Simulation summary

| Formula | Space group | Method | Remark | Energy relative to the Pccn structure [meV/atom] |
|---|---|---|---|---|
| SiO2 | P6222 | non-SCC DFTB (tight binding) | - | -9.88 |
| β-quartz germania | - | PBE+D3(BJ) | doubtful: it includes the strain energy of another functional's geometry | 8.91 |